Simulation summary

We ran SevenNet-l3i5 (machine-learned potential) on orthorhombic NbMo₃ in Cmmm, no. 65 and found that its formation enthalpy is -0.07 eV/atom.